| Formula | Space group | Case | Theory | Remark | Result | experiment |
|---|---|---|---|---|---|---|
| Al₅MoSc₂ | I4mm | in the Sc₂MoGa₅ lattice | DFT-PBEsol | - | density of states within about 0.2 eV of the Fermi level 0.479 states/eV per atom | - |
| NbCo4Al | F-43m | - | PBEsol+SOC | - | density of states within about 0.2 eV of the Fermi level 1.223 states/eV per atom | - |
| rocksalt InAs | Fm3̄m | (001) in-plane biaxial strain of +1% | AM05 | - | density of states within about 0.2 eV of the Fermi level 0.592 states/eV per atom; mean Fermi velocity 8.181 10⁵ m/s | - |
| TiTaWC₃ | P6̄ | - | DFT-PBEsol | - | density of states within about 0.2 eV of the Fermi level 0.924 states/eV per atom; shear modulus (Hill average) 138.2 GPa; Young's modulus (Hill average) 359.0 GPa; elastic constant C11 481.6 GPa; elastic constant C12 196.7 GPa; elastic constant C13 149.1 GPa | - |
| TiCu3Al4 | P4/mmm | - | MS-PBEl | - | density of states within about 0.2 eV of the Fermi level 0.463 states/eV per atom | - |
| Sc3MgIn2 | P4/mmm | - | PBEsol+SOC | - | density of states within about 0.2 eV of the Fermi level 0.758 states/eV per atom | - |
| Ir₂Nb₅Ta | I4/mmm | - | DFT-r2SCAN | - | density of states within about 0.2 eV of the Fermi level 0.796 states/eV per atom; shear modulus (Hill average) 37.61 GPa; Young's modulus (Hill average) 106.8 GPa; elastic constant C11 317.1 GPa; elastic constant C12 187.8 GPa; elastic constant C13 167.4 GPa | - |
| Nb₃TaSe₂ | P4mm | (001) in-plane biaxial strain of +1.5% | vdW-DF3-opt2 | - | density of states within about 0.2 eV of the Fermi level 0.579 states/eV per atom; energy relative to the unstrained cell 8.338 meV/atom; mean in-plane stress, positive in tension 4.856 GPa | - |
| SnSi₆C | P3m1 | P = 15 GPa | DFT-HSE06 | - | density of states within about 0.2 eV of the Fermi level 0.129 states/eV per atom | - |
| AgBrCl | P2₁/m | - | DFT (LDA) | - | density of states within about 0.2 eV of the Fermi level 0.702 states/eV per atom | - |
| Pd₂Mn | Immm | - | DFT-HSE06 | not the ground state | density of states within about 0.2 eV of the Fermi level 0.267 states/eV per atom; spin polarisation near the Fermi level -20.50 %; largest spin moment on one atom 4.476 μB | Pd2Mn (orthorhombic, Pnma): ordered moment = 4 μB (powder, for Mn, sample with 32 at% Mn, neutron diffraction) |
| WGe₂ | I4/mmm | - | v2-sregTM | - | density of states within about 0.2 eV of the Fermi level 0.242 states/eV per atom; mean Fermi velocity 4.456 10⁵ m/s | - |
| NiPt₂Fe | P4/mmm | -0.75% [001] uniaxial strain | DFT-r2SCAN | - | density of states within about 0.2 eV of the Fermi level 0.575 states/eV per atom; mean Fermi velocity 4.376 10⁵ m/s; spin polarisation near the Fermi level -54.09 %; largest spin moment on one atom 3.494 μB; energy relative to the unstrained cell 0.396 meV/atom; uniaxial stress, positive in tension -1.359 GPa | - |
| ReNbSe₂Te₂ | P3m1 | - | DFT-HSE06 | - | density of states within about 0.2 eV of the Fermi level 0.363 states/eV per atom; spin polarisation near the Fermi level -2.90 %; largest spin moment on one atom 0.792 μB | - |
| CrB-type NiB | - | +4.5% [010]/[100] shear strain | HSE03 | - | density of states within about 0.2 eV of the Fermi level 0.208 states/eV per atom; mean Fermi velocity 6.245 10⁵ m/s; energy relative to the unstrained cell 7.058 meV/atom; shear stress 6.399 GPa | - |
| TiTe₂ | R3̄m | - | r2SCAN+D3(BJ) | - | density of states within about 0.2 eV of the Fermi level 0.412 states/eV per atom; mean Fermi velocity 4.050 10⁵ m/s | - |